LDA predicts that 2D NbOClBr of NbOI2 type with alternating Cl–Br bridge order and metal pairing across Cl (relaxed from a polar start) (remark: not checked against measurements) has a lattice parameter along the metal-oxygen chain axis of 3.816 angstrom, a lattice vector length along the halogen-bridged axis of 6.780 angstrom, a thickness between the outermost atomic planes of 3.85 angstrom, a metal pairing distortion, long minus short metal–metal distance across the halide bridges of 0.968 angstrom, an in-plane component of the 2D polarization of 52 pC/m and a mean effective charge of a metal cation over its polar off-centre shift of 10.8 e.

PBEsol gives NbOI2-structured monolayer TiOI2 (relaxed from a polar start) (remark: not checked against measurements) a lattice parameter along the metal-oxygen chain axis of 3.770 angstrom and a lattice vector length along the halogen-bridged axis of 7.740 angstrom.

PBEsol predicts that NbOI2-structured monolayer NbOCl2 (uniaxially strained by +4% along the halide-bridged axis, chain direction fixed, relaxation started from a polar structure) (remark: not checked against measurements) has a lattice parameter along the metal-oxygen chain axis of 3.868 angstrom, a lattice vector length along the halogen-bridged axis of 6.916 angstrom, a thickness between the outermost atomic planes of 3.82 angstrom, a metal pairing distortion, long minus short metal–metal distance across the halide bridges of 0.900 angstrom, an in-plane component of the 2D polarization of 135 pC/m and a mean effective charge of a metal cation over its polar off-centre shift of 10.1 e.